Computed values

Formula  Symmetry  System  Functional  Remark  Result
Co4Ta3Ge2Si2  Immm  -  PBEsol  -  D(E) averaged from about 0.4 eV below to about 0.4 eV above E_F 0.530 states/eV per atom; Hill-averaged shear modulus G_H 120.5 GPa; polycrystalline Young's modulus (Hill) 308.0 GPa; ν (Hill average) 0.278; polycrystalline longitudinal sound velocity 5.882 km/s; v_t (polycrystal) 3.264 km/s
PdCoB2  P2_1/c  +2% axial strain along [010] at fixed cross-section  BEEF-vdW  -  D(E) averaged from about 0.4 eV below to about 0.4 eV above E_F 0.487 states/eV per atom
Ge6Si5C3  Cm  +2% axial strain along [001] at fixed cross-section  PBEsol  -  D(E) averaged from about 0.4 eV below to about 0.4 eV above E_F 0.107 states/eV per atom; E(ε) − E(0) 3.528 meV atom⁻¹; σ_uniaxial (tensile > 0) 3.623 GPa
NiAgF4  P2_1/c  udud magnetic order  r2SCAN  -  D(E) averaged from about 0.4 eV below to about 0.4 eV above E_F 0.627 states/eV per atom; largest atomic spin magnetic moment 1.685 μB; energy measured from the state obtained with initially parallel spins 51.41 meV per Ni atom
MoW2NbSe8  P3m1  -  LDA+SOC  -  D(E) averaged from about 0.4 eV below to about 0.4 eV above E_F 0.243 states/eV per atom
NbTaC2  Pm  -  r2SCAN  -  D(E) averaged from about 0.4 eV below to about 0.4 eV above E_F 0.325 states/eV per atom; total energy with respect to the P2/m-ordered phase 1.214 meV atom⁻¹
MnFeCo4Ga2  R3m  +1.2% biaxial strain in the (11-20) plane  r2SCAN  -  D(E) averaged from about 0.4 eV below to about 0.4 eV above E_F 0.652 states/eV per atom; DOS spin polarization near E_F -23.37 %; largest atomic spin magnetic moment 3.258 μB; E(ε) − E(0) 3.913 meV atom⁻¹; avg. in-plane stress (+ = tension) 4.392 GPa
Al5PtRu5Nb  I-4m2  -  r2SCAN+rVV10  -  D(E) averaged from about 0.4 eV below to about 0.4 eV above E_F 0.374 states/eV per atom
CoAl7MoW2  Cm  -  PBEsol+SOC  -  D(E) averaged from about 0.4 eV below to about 0.4 eV above E_F 0.573 states/eV per atom
Ti3Pd13  P-6m2  on the lattice of Ti3Ni13  PBEsol  -  D(E) averaged from about 0.4 eV below to about 0.4 eV above E_F 0.639 states/eV per atom
Zn2Cu4MnMg  P4/mmm  -  AM05  -  D(E) averaged from about 0.4 eV below to about 0.4 eV above E_F 0.370 states/eV per atom; largest atomic spin magnetic moment 3.428 μB
La6Sn3O2  I4/mmm  -  BEEF-vdW  -  D(E) averaged from about 0.4 eV below to about 0.4 eV above E_F 0.631 states/eV per atom
La2Mn4RhB4  Fmmm  -  r2SCAN  -  D(E) averaged from about 0.4 eV below to about 0.4 eV above E_F 0.511 states/eV per atom; DOS spin polarization near E_F -45.08 %; largest atomic spin magnetic moment 2.527 μB
BiSnAu2  Cm  -  rMS-RPBEl  doubtful  D(E) averaged from about 0.4 eV below to about 0.4 eV above E_F 0.381 states/eV per atom
Ni3Cr3Ca2SrP6  F222  pressure: 9 GPa  LDA  -  D(E) averaged from about 0.4 eV below to about 0.4 eV above E_F 0.596 states/eV per atom
PbTl2BeTe4  Fmm2  -  LDA  -  D(E) averaged from about 0.4 eV below to about 0.4 eV above E_F 0.418 states/eV per atom
PtMo2VS8  P2/m  keeping the VMo2PtSe8 lattice  rev-vdW-DF2  -  D(E) averaged from about 0.4 eV below to about 0.4 eV above E_F 0.551 states/eV per atom; DOS spin polarization near E_F 32.33 %; largest atomic spin magnetic moment 1.126 μB
Al5Ag6Ta  Cmmm  keeping the TaRu6Al5 lattice  HSE06  -  D(E) averaged from about 0.4 eV below to about 0.4 eV above E_F 0.292 states/eV per atom
PtPdLaGe2  F222  I-4m2 atomic arrangement  HSE06  -  D(E) averaged from about 0.4 eV below to about 0.4 eV above E_F 0.458 states/eV per atom
La2NiSb  Pnma  -  LDA  -  D(E) averaged from about 0.4 eV below to about 0.4 eV above E_F 0.815 states/eV per atom
Ta2C  Pnma  keeping the Mo2C lattice  PBEsol  -  D(E) averaged from about 0.4 eV below to about 0.4 eV above E_F 0.312 states/eV per atom
VSeS  Pm  spins ferromagnetic  vdW-DF-C09  -  D(E) averaged from about 0.4 eV below to about 0.4 eV above E_F 0.595 states/eV per atom; DOS spin polarization near E_F -8.85 %; largest atomic spin magnetic moment 0.678 μB
Cr2W4NbZrN4  I4mm  -  PBEsol  -  D(E) averaged from about 0.4 eV below to about 0.4 eV above E_F 0.351 states/eV per atom
Ti6O  P-31c  +2% biaxial strain in (0001), no Poisson relaxation  PBEsol  -  D(E) averaged from about 0.4 eV below to about 0.4 eV above E_F 0.891 states/eV per atom; E(ε) − E(0) 11.40 meV atom⁻¹; avg. in-plane stress (+ = tension) 6.080 GPa
Zr8C4O  P-4m2  -  r2SCAN-L  -  D(E) averaged from about 0.4 eV below to about 0.4 eV above E_F 0.514 states/eV per atom
SrCaPdNiAs4  P1  +1% uniaxial strain along [100]  MS-PBEl  -  D(E) averaged from about 0.4 eV below to about 0.4 eV above E_F 0.371 states/eV per atom
Ti6Fe5Al  Immm  -  OFR2  -  D(E) averaged from about 0.4 eV below to about 0.4 eV above E_F 0.858 states/eV per atom
Ta4Hf3N7  C2/m  -  HSE06  -  D(E) averaged from about 0.4 eV below to about 0.4 eV above E_F 0.185 states/eV per atom
MoZrSi2C4  P3m1  P3m1 chemical order, 30% hetero-pairs  r2SCAN+D3(BJ)-ATM  doubtful: the average over energy may be far from the value at the Fermi level itself, and can even change the other way  D(E) averaged from about 0.4 eV below to about 0.4 eV above E_F 0.323 states/eV per atom
Sn8PtPd5  P2/m  +2.4% shear deformation between [001] and [010]  optB88-vdW  -  D(E) averaged from about 0.4 eV below to about 0.4 eV above E_F 0.368 states/eV per atom
Al3Ir8CoTi4  P4/mmm  pressure: 8 GPa  HSEsol  -  D(E) averaged from about 0.4 eV below to about 0.4 eV above E_F 0.372 states/eV per atom; DOS spin polarization near E_F -12.05 %; largest atomic spin magnetic moment 2.219 μB
Ge2Sb2Se5  P-3m1  P-3m1 chemical order, 14% hetero-pairs  LDA  -  D(E) averaged from about 0.4 eV below to about 0.4 eV above E_F 0.195 states/eV per atom